DFT results

missing O atom with H added, near the boundary of amorphous SiO2 on amorphous InGaZnO4 (depth in a-SiO2 = 5.6 Å, relative to interface 2) was studied in r²SCAN (remark: one site in one model; one charge is only metastable; the same calculation in HSE06 missed its lab check), where its Fermi level above the amorphous InGaZnO4 VBM at which charge states +1 and 0 have equal formation energy equals 2.84 eV. Within HSE, V_O with 2 N substituting for 2 adjacent O, near the amorphous Al2O3/amorphous InGaZnO4 interface (depth in a-Al2O3 = 5.1 Å, relative to interface 1) (remark: one site in one model; a metastable level; the glass itself may hold the carrier; includes a wider rearrangement of the stack; this method missed its lab check) is found to have a Fermi level above the amorphous InGaZnO4 VBM at which charge states +4 and +3 have equal formation energy of 0.48 eV. Within TASK, oxygen interstitial near the heterointerface of an amorphous HfO2 film on amorphous InGaZnO4 (layer: amorphous HfO2, distance from interface 1: 3.9 Å, bonded atoms: 3 Hf + 1 O (charge +2), 3 Hf (charge -2)) (remark: one site in one model; a metastable level in HSE06; not converged with the cell's size; the same calculation in HSE06 missed its lab check) is found to have a Fermi level above the amorphous InGaZnO4 VBM at which charge states 0 and -1 have equal formation energy of 1.92 eV.